Formula & Space group & System & Method & Bader charge on Cr [e] & Local magnetic moment on Cr [Bohr magnetons] & Relaxation volume ΔV_rel [Å3] & Minimum Cr-Ti distance [Å] & Minimum Cr-B distance [Å] \\
\hline
TiB2 & No. 191 & interstitial Cr atom & r²SCAN & 0.23 & 0 & 17.1 & 1.76 & 1.97 \\